{"formula": "Sc5In2N7", "sg": "Immm", "case": "mercury on the indium site, 1 in 4", "xc": "r²SCANh", "remark": "doubtful", "total magnetization of the cell [μB]": 0.000, "largest single-site spin moment (m_max) [μB]": 0.000}
{"formula": "GeSi3", "sg": "Pm", "case": "indium on the germanium site (site 1 of 3), 1 in 6", "xc": "LDA", "remark": "doubtful", "total magnetization of the cell [μB]": 0.002, "largest single-site spin moment (m_max) [μB]": 0.000}
{"formula": "VS2", "sg": "P-3m1", "case": "isolated sheet, 1 layer", "xc": "LDA", "work function [eV]": 5.68}
{"formula": "Li5TaO5", "sg": "C2/m", "case": "fluorine on the oxygen site (site 2 of 3), 10% F", "xc": "PBEsol", "calculated widest gap in the density of states around EF [eV]": 3.756, "calculated ε(lowest unoccupied) − ε(highest occupied) [eV]": 0.000}
{"formula": "CsK3Cl4", "sg": "C2/m", "xc": "HSE06@PBE", "calculated widest gap in the density of states around EF [eV]": 6.218, "calculated ε(lowest unoccupied) − ε(highest occupied) [eV]": 6.218}
{"formula": "Nb2C", "sg": "P-3m1", "xc": "PW91", "average DOS within approximately ±0.4 eV of the Fermi level [states/eV per atom]": 0.512}
{"formula": "HfScW2V2", "sg": "Imm2", "xc": "PET-MAD-S 1.6 (machine-learned potential)", "atomic volume [A^3/atom]": 17.4}
{"formula": "HfZrNbN3", "sg": "Imm2", "case": "(010) surface, 9.0 Å film", "xc": "LDA", "work function [eV]": 2.89}